Calculated properties

| formula | case | theory | remark | result |
|---|---|---|---|---|
| SiH3SiH2 adsorbed on Ru(0001) with an O precoverage of 11.8 nm⁻² | 1.02 nm² cell | RPBE//rev-vdW-DF2 | the same calculation in rev-vdW-DF2 missed its lab check on clean surfaces | E_form using SiH4 gas and H2 gas as references 0.07 eV |
| POF3 adsorbed on Rh(211) | - | rev-vdW-DF2 | some starts fell apart, so it may be short-lived | ΔZPE of adsorption -0.03 eV; net Bader charge of the adsorbate -0.66 e; ΔWF on adsorption, 1.07 nm² per adsorbate 0.65 eV; maximum harmonic vibrational wavenumber of the adsorbate 829 1/cm |
| polar orthorhombic (Pca21) ZrO2 with Ti on 6.25% of the cation sites | (001) film at -1% biaxial strain, one quasi-random Zr30Ti2O64 cell, uniform polarization reversal with oxygen crossing the cation planes, through Pbcm | DFT-PBEsol | the same calculation in r2SCAN+rVV10 missed its lab check; real films switch at far lower fields | intrinsic coercive field from max. dE/dP along the path, forward switching 13.6 MV/cm; intrinsic coercive field from max. dE/dP along the path, backward switching 13.6 MV/cm |
| non-crystalline In–Ga–Zn oxide with [In]:[Ga]:[Zn] = 5:1:6 | In atom (bonded to 6 O at 2.12 to 2.29 Å), defect-free, quenched sample 4 | HSE06 on r²SCAN geometries | such values missed their lab check, which had only other elements; a learned potential made the glass; the sign means little, as η is near 1 | ¹¹⁵In quadrupolar coupling constant C_Q 108 MHz |
| the reaction SiCl3OC(CH3)(CHC(CH3)(O))* → acac* + SiCl3* on Ni/Si-terminated NiSi(111) | acac: acetylacetonate | rev-vdW-DF2 | this method missed its lab check; only an estimate, as no saddle converged | transition-state level on the energy profile, with the gas-phase reactant as zero -0.99 eV |
| V_In + H near the interface of a-HfO2 on a-In3GaZn2O8 | 3.2 Å into the amorphous In3GaZn2O8 from interface 1 | DFT-HSE06 | one site in one model; this method missed its lab check | Fermi contact coupling of 17O at the atom carrying the most spin, charge state +1 -49.9 MHz |
| L21 Ru2NbAl | - | r²SCAN + spin-orbit coupling | not checked against measurements; it has a gap in HSE06, so may be no metal | square of the Drude plasma energy, (ħω_p)² 0.740 eV² |
| α-cristobalite SiO2(101) with 4.9 single silanols per nm² | band of the O-H stretch of hydrogen-bonded OH bonded to Si (the lower in wavenumber of 2 such; one mode per cell) at the reacting site after the step O-H* + Hf(OMe)4 → O-Hf(OMe)3* + MeOH, 1.6 nm² cell | DFT-PBEsol | such values missed their lab check in r2SCAN+rVV10; the product may have lower forms | vibrational frequency in the harmonic approximation 3019 1/cm |
| amorphous InGaZnO4 (cooled at 270 K/ps) | O atom (bonded to 1 In and 2 Ga; 2.56 Å from the defect) at an O vacancy holding two H (charge 0; as two H on metals; the missing O was bonded to 1 In, 1 Ga and 2 Zn; nearest metals Ga at 1.8 Å, Zn at 2.0 Å, In at 2.2 Å, Zn at 2.3 Å and In at 3.6 Å) | DFT-r2SCAN | such values missed their lab check; a learned potential made the glass | ¹⁷O QCC (C_Q) 5.16 MHz; electric-field-gradient (EFG) asymmetry η 0.68 |
| first-order saddle point along the gas-phase oxidative-addition pathway from Ir(CH2CHCH2)(CO)2 + SiH2Cl2 to IrH(CH2CHCH2)(SiHCl2)(CO)2 | singlet path | ωB97X-D3(BJ) | - | absolute value of the imaginary frequency 78 1/cm; total Hirshfeld charge of the reactant 1 fragment 0.05 e |
| m-HfO2 | As replacing Hf, net spin 1 μB at charge -2 and 0 μB at charge -3 | DFT-r2SCAN | one charge is never the lowest (negative U); the same atoms are lower as another defect; this method missed its lab check | (2−/3−) defect level above the top of the valence band 4.29 eV; (2−/3−) defect level below the bottom of the conduction band 0.30 eV |
| non-crystalline In–Ga–Zn oxide with [In]:[Ga]:[Zn] = 2:1:1 | O atom (bonded to 1 In, 1 Ga and 1 Zn; to 1 In, 1 Ga and 2 Zn without the defect; 3.92 Å from the defect) at an O vacancy holding two H (charge +2; as one H on metal and a hydroxyl; the missing O was bonded to 3 In; nearest metals In at 1.9 Å, In at 2.1 Å, In at 2.3 Å, In at 3.1 Å and Ga at 3.3 Å) | DFT-r2SCAN | not checked against measurements; a learned potential made the glass; without the cell's charged background, about 0.2 eV higher per unit of positive charge; with the core hole its sign may differ | initial-state ΔBE(O 1s) vs. the O mean in the defect-free film 0.28 eV; O 1s binding energy shift in the initial-state approximation, relative to the same atom without the defect 0.06 eV |